Simulation summary

bare (0001) face of ruthenium, reaction Ru(dmbd)(CO)3 → Ru(dmbd)(CO)2* + CO* (Ru(dmbd)(CO)3 = tricarbonyl(2,3-dimethylbutadiene)ruthenium) at a full inhibitor layer of aniline (bound by aniline → C6H6N* + ½ H2; 1.9 per nm²), less one molecule per cell,, 1.57 nm² cell / optB88-vdW//r2SCAN+rVV10 (remark: not checked against measurements) / final-state energy with products adsorbed, relative to reactants at infinite separation -4.04 eV
non-crystalline Si$_{3}$N$_{4}$ with 4.3 surface NH$_{2}$ and 4.3 surface NH per square nanometer, reaction C4H11N* → C4H8 + H2N* + H* at a full inhibitor layer of butylamine (bound by BuNH2 → C4H11N*; 1.7 per nm²), 1.16 nm² cell / r2SCAN+rVV10 (remark: this method missed its lab check on layers' densities and losses; its edge-sharing tetrahedra may be unusually reactive; one patch of a glass that a learned potential made; other bonds change too; the initial surface has a lower form; the slab has a lower form) / reaction barrier 1.23 eV / reaction energy with products adsorbed -0.57 eV / energy change of reaction, with the gaseous product released from the surface -0.09 eV
fluorinated bixbyite In2O3(111), with 3.4 bridging F per nm², after adsorbing 1.1 HF per nm², 1.78 nm² cell / r2SCAN+rVV10 (remark: a rebuilt layer, which a real surface needn't reach) / initial-state mean Bader charge of the surface indium atoms that go on to bond 1 added F 1.93 e / post-modification mean Bader charge of surface In bound to 1 added F 2.00 e / average length of intact back bonds to F and O before modification, for surface In that bonds to 1 added F 2.209 Å / average length of intact back bonds to F and O after modification, for surface In bonded to 1 added F 2.184 Å
the aqueous cleavage of the Si-N bond of SiF3-NHSiH3 (a cluster model of silicon nitride) by NH3, 3 further explicit waters, etchant at 1 mol/L, associative path / ωB97M-V/SMD//B3LYP-D4 (remark: this method missed its lab check) / ΔG(TS4) vs. separated reactants (Si–N cleavage, 25 °C) -7.6 kJ mol⁻¹ / ΔG of the product complex vs. separated reactants (25 °C) -31.7 kJ mol⁻¹
dissociation of adsorbed SiHCl into adsorbed SiCl and adsorbed H on the Ru/Si-terminated (110) surface of CsCl-type RuSi / optB88-vdW//rev-vdW-DF2 (remark: the same calculation in rev-vdW-DF2 missed its lab check) / activation energy from the adsorbed reactant 0.44 eV
gas-phase dissociation AlMePh⁻ → AlPh + CH3⁻ / ωB97M-V//ωB97X-D3(BJ) (remark: not checked against measurements) / fragmentation energy at 0 K 2.91 eV
interstitial Cl in amorphous Ga-Zn oxide (Ga:Zn = 5:1), at a site where it rests at charge -1 as a chloride ion, with Cl bonded to Ga at 2.38 Å, Ga at 2.44 Å, Zn at 2.82 Å, Fermi level at the conduction band minimum, against ½Cl2 / HISS (remark: a learned potential made the glass; not checked against measurements; one site in one model) / formation energy in charge state -1 -1.73 eV
the gas-phase dissociation ClCO⁺ → CO + Cl⁺ / ωB97M-V//ωB97X-D3(BJ) (remark: not checked against measurements) / fragmentation energy at 0 K 4.98 eV
2L α-In$_{2}$Se$_{3}$ (tetrahedral sides inward, AcBbA/BcCaB → AcBbA/CaAbC sliding), at -4% biaxial strain, sites lettered from the bottom, anions in capitals / optB86b-vdW (remark: not checked against measurements; a layer's own planes slip at some shifts, so it may keep its form only by symmetry; sensitive to the choice of valence shells; a change to the β form may be easier than sliding) / barrier height along the sliding path 16.12 meV per unit cell / areal sliding energy barrier 1.233 meV/Å²
HZO (HfZrO$_{4}$) in Cmmm, gold-for-hafnium substitution, with the pure elements as reservoirs / r2SCAN with HSE06 band edges (remark: not checked against measurements) / midgap formation energy 11.69 eV / favoured charge state with the Fermi energy at the middle of the band gap -1 e
bare Mo(110), reaction MoCl5 → MoCl4* + Cl* at a full inhibitor layer of pyridine (bound by pyridine → C5H4N* + ½ H2; 4.6 per nm²), less one molecule per cell,, 1.54 nm² cell / r2SCAN+rVV10 (remark: not checked against measurements) / final-state energy with products adsorbed, relative to reactants at infinite separation -3.24 eV
the gas-phase reaction V(NCO)4 → V(NCO)3 + NCO / a collision-limit estimate on r2SCAN-D4//PBE0-D3(BJ) (remark: not checked against measurements) / upper-bound log10 k(p→∞) at 200 °C, with k in s⁻¹ -20.7 / upper-bound log10 k(p→∞) at 300 °C, with k in s⁻¹ -13.9 / upper-bound log10 k(p→∞) at 400 °C, with k in s⁻¹ -9.1
O-site N in amorphous In-Zn mixed oxide ([In]:[Zn] = 5:1), mean over sites / DFT-r2SCAN (remark: a learned potential made the glass; not checked against measurements, and a related check on crystals missed; the RPA puts such levels lower in energy) / (+/−) CTL below the CBM 0.00 eV
first transition state in the aqueous cleavage of the Si-N bond of SiH3-NHSiH3 (a cluster model of hydrogen-rich nitride or polysilazane) by water, 3 further explicit waters, in pure water, associative path; at this point: Si-O forms and 4 H transfers / ωB97M-V/SMD//B3LYP-D4 / WBI of the Si–N bond to the leaving group 0.50 / IAO charge on the central Si atom 0.92 e / IAO atomic charge on the departing N atom -0.97 e / Si-O WBO (bond being formed) 0.32
H-terminated Si(001)-(2×1), reaction H* + H* → H2(g) (recombinative desorption) at neighbouring atoms of two dimers in one row (Si-H and Si-H), 2.36 nm² cell / r2SCAN+rVV10 / E$_{ZPE}$(TS) − E$_{ZPE}$(initial state) -0.10 eV / zero-point vibrational energy (ZPVE) correction to the reaction energy for forming the separated products -0.16 eV
Si$_{0.5}$Ge$_{0.5}$(100) 2×1 with a single H bonded to each dimer atom, etch step (*Ge)(*GeH)(*Si)SiH + H2O(g) → (*Ge)(*GeH)(*Si)Si(OH) + H2(g) (H2O replacing H), at a site where one Si atom starts bonded to H at 1.49, Si at 2.36, Ge at 2.40, Ge at 2.45 Å, 1.22 nm² cell / r2SCAN+rVV10 (remark: one random arrangement of the alloy) / Si-O separation at the saddle point (bond formed in the reaction) 1.88 Å / H-H distance at the transition state (a bond that the reaction forms) 1.14 Å / r(O-H) at the TS, bond broken 1.14 Å / r(Si-H) at the TS, bond broken 1.75 Å / lower limit of the imaginary vibrational frequency at the transition state 1180 cm^-1